Simulation summary

r2SCAN meta-GGA run on intermetallic La₆Co₃Ag (P2₁/m) finished: average volume per atom = 28.0 Å³ per atom
r2SCAN+rVV10 run on Cu₂TaSe₄ (copper tantalum selenide) (P4̄2m) finished: average volume per atom = 24.1 Å³ per atom
r2SCAN+U run on Rb2NaPuO4 (P2/m) finished: average volume per atom = 17.1 Å³ per atom
r2SCAN meta-GGA run on Ag₂AuF₆ (silver gold fluoride) (P2₁/c) finished: average volume per atom = 15.0 Å³ per atom
r2SCAN meta-GGA run on intermetallic Pd₃Au₃In (R3̄m) finished: average volume per atom = 18.2 Å³ per atom
r2SCAN+rVV10 run on Ba₃GeCl₂ (Immm) finished: average volume per atom = 35.5 Å³ per atom
r2SCAN meta-GGA run on HfNi2Cu (Pmmn) finished: average volume per atom = 13.0 Å³ per atom
r2SCAN meta-GGA run on intermetallic Rh₄Pt₃Zn (C2/m) finished: average volume per atom = 14.3 Å³ per atom
r2SCAN meta-GGA run on Na₆CdO₄ (sodium cadmium oxide) (P4₂/nmc) finished: average volume per atom = 14.4 Å³ per atom
r2SCAN meta-GGA run on NdMgNi₄H₇ (neodymium magnesium nickel hydride) (F4̄3m) finished: average volume per atom = 8.6 Å³ per atom
r2SCAN meta-GGA run on intermetallic HfMnPt₂ (P4/mmm) finished: average volume per atom = 16.1 Å³ per atom
r2SCAN meta-GGA run on La₂NpHfN₄ (lanthanum neptunium hafnium nitride) (P2/m) finished: average volume per atom = 15.4 Å³ per atom
r2SCAN meta-GGA run on intermetallic TaNbWMo₃ (P2₁/m) finished: average volume per atom = 16.4 Å³ per atom
r2SCAN meta-GGA run on intermetallic Zr₅Fe₂Pd (I4/mcm) finished: average volume per atom = 18.9 Å³ per atom
r2SCAN+rVV10 run on LiTl4Np3Te8 (R-3m) finished: average volume per atom = 34.1 Å³ per atom
r2SCAN meta-GGA run on TiTa5C3 (C2/m) finished: average volume per atom = 13.8 Å³ per atom
r2SCAN meta-GGA run on Ca₆O₅F (C2/m) finished: average volume per atom = 13.8 Å³ per atom
r2SCAN meta-GGA run on Hf4NiGa (I422) finished: average volume per atom = 18.7 Å³ per atom
r2SCAN meta-GGA run on CuAgSr₂S₂F₂ (P4̄m2) finished: average volume per atom = 17.9 Å³ per atom
r2SCAN meta-GGA run on Ag₅AuSe₃ (silver gold selenide) (P1̄) finished: average volume per atom = 21.7 Å³ per atom
r2SCAN meta-GGA run on Y2FeGa3 (P63/mmc) finished: average volume per atom = 18.7 Å³ per atom
r2SCAN meta-GGA run on TiP2O7 (P21/c) finished: average volume per atom = 13.4 Å³ per atom
r2SCAN meta-GGA run on Ba2Zn3Ga4Sn (P-4m2) finished: average volume per atom = 22.9 Å³ per atom
r2SCAN meta-GGA run on Au₅As (gold arsenide) (Amm2) finished: average volume per atom = 17.8 Å³ per atom